Computed values

The reaction MoO2Cl2 → MoO2Cl* + Cl* at a full inhibitor layer of 1,3-dimethylimidazol-2-ylidene (bound by IMe → C5H7N2* + ½ H2; 3.4 per nm²), less one molecule per cell, on bare TiN(100) (1.78 nm² cell) was studied in r2SCAN+rVV10, where its Bader net atomic charge of the reacting Ti at the saddle point equals 1.84 e, its Bader net atomic charge of the reacting Mo at the saddle point equals 1.69 e and its Bader net atomic charge of the reacting Cl at the saddle point equals -0.73 e.